Simulation summary

At the PBEsol+SOC level, ZrSi₄C₅ [P3m1] (remark: doubtful) shows a m_h* (harmonic average over directions) of 0.729 m₀.